First-principles data

* W<sub>2</sub>SrBa<sub>2</sub>O<sub>9</sub> (space group R-3m): LDA (remark: doubtful: the cell and its end members may not have kept one structure) ΔE<sub>mix</sub> vs. R-3m Ba<sub>3</sub>W<sub>2</sub>O<sub>9</sub> and R-3m Sr<sub>3</sub>W<sub>2</sub>O<sub>9</sub> -4.054 meV per atom
* W<sub>2</sub>Sr<sub>2</sub>BaO<sub>9</sub> (space group R3m): r2SCAN (remark: doubtful: the cell and its end members may not have kept one structure) ΔE<sub>mix</sub> vs. R-3m Ba<sub>3</sub>W<sub>2</sub>O<sub>9</sub> and R-3m Sr<sub>3</sub>W<sub>2</sub>O<sub>9</sub> 3.670 meV per atom